DFT-HSE06 gives CuRb2S4Ta (Fddd, No. 70) a calculated widest gap near the Fermi level of 3.409 eV and a calculated gap between filled and empty levels of 3.409 eV. DFT-r2SCAN gives MoOBr4 (I4) a calculated widest gap near the Fermi level of 0.762 eV and a calculated gap between filled and empty levels of 0.762 eV.